DFT results

## polar Pca2₁ phase of HfO<sub>2</sub> with 3.12 cat.% Mg and compensating vacancies on 1.56% of O sites, (001) film, equibiaxial strain +3%, one SQS realization (Hf<sub>31</sub>MgO<sub>63</sub>), lowest unconstrained path found for polarization switching in 32 f.u.
r2SCAN+rVV10 results
volume per cation site (at the transition state): 34.64 Å³
calculated band gap (at the transition state): 4.2 eV